First-principles data

crystal & space group & case & functional & result & measured \\
\hline
rhombohedral Lu$_{6}$UO$_{12}$ & - & - & r2SCAN meta-GGA & bulk modulus B$_{0}$ 155 GPa & - \\
tetragonal Pd$_{4}$S & P$\bar{4}$2$_{1}$c, No. 114 & - & r2SCAN meta-GGA & magnetization M 0.0 Bohr magnetons per atom & - \\
orthorhombic Y$_{4}$NiAu$_{3}$ & Pmm2, No. 25 & - & r2SCAN meta-GGA & elastic shear modulus 25 GPa; modulus of elasticity 69 GPa & - \\
CoCr$_{2}$O$_{4}$ spinel & - & - & HSE06, on the structure from r2SCAN+U, of the electrons alone, at long wavelengths & birefringence 0.000; refractive index 2.170 & - \\
Be2PbGeAs4 & I-4 & - & AMSET without the carriers' screening of phonons (r2SCAN's bands fitted to HSE06's, with spin-orbit coupling) & POP share of the total electron scattering rate at 900 K (pure crystal) 98 %; n-type power factor anisotropy at 900 K (AMSET, best-axis peak over worst-axis value at the same doping) 5.0; maximum n-type power factor along the best axis at 900 K (AMSET) 42.2 μW/(cm K²); AMSET n-type conductivity at 900 K for n = 10¹⁹ cm⁻³ 219 S/cm; electron drift mobility μ computed using AMSET at a carrier density of 10¹⁹ cm⁻³ and 900 K 118 cm2/V·s & - \\
rhombohedral Sc$_{8}$ZrN$_{6}$ & R$\bar{3}$, No. 148 & - & r2SCAN meta-GGA & smallest principal plasma frequency 1.46 eV; largest plasma energy ħω_p along any direction 3.72 eV; ħω_p,a 3.72 eV; unscreened plasma frequency along b 3.72 eV; plasma frequency along the c axis 1.46 eV; rms Fermi velocity 4.07 10⁵ m/s & - \\
AgAsO2 & Pbca & (001) surface & r2SCAN meta-GGA & specific surface energy 0.0 J/m2 & - \\
Ca2FeAlO5 & Ima2 & - & r2SCAN+U & theoretical density 3.73 g/cc; energy relative to competing phases -1 meV per atom & density = 3.73 g/cm³ (brownmillerite) \\
α-Bi$_{2}$O$_{2}$(SeO$_{3}$) & - & - & r2SCAN meta-GGA & theoretical Kane energy parameter of the lowest vertical band-to-band transition 0.51 eV & - \\
triclinic GeSbS & P$\bar{1}$, No. 2 & - & r2SCAN+rVV10 & κ$_{ph}$,a (300 K, r2SCAN BTE) 3.29 W/m-K; phonon thermal conductivity along b at 300 K from r²SCAN Boltzmann transport calculations 8.36 W/m-K; c-axis lattice thermal conductivity at 300 K from the Boltzmann transport equation with r2SCAN 2.42 W/m-K; Λ at κ$_{cum}$/κ$_{L}$ = 0.5 (r2SCAN phonon BTE, 300 K) 40.2 nm; κ$_{L}$ (avg., isotopically pure, 300 K, r2SCAN-BTE) 4.43 W/m-K; four-phonon scattering rate of heat-carrying phonons normalized to their total rate at 300 K (Boltzmann equation, r2SCAN functional) 14.2 % & - \\
YGaTe2 & R-3m & - & HSE06 hybrid DFT & theoretical band-gap energy 0.2 eV & - \\
monoclinic InSb$_{3}$Se$_{6}$ & P2$_{1}$/m, No. 11 & - & Boltzmann equation in r2SCAN+rVV10 & r2SCAN BTE coherent share of κ$_{lat}$ at 300 K 17.12 %; mean phonon Γ/ω at 300 K (r2SCAN BTE) 4.15 %; r2SCAN BTE lattice thermal conductivity at 300 K, averaged over x, y and z 1.05 W/m-K & - \\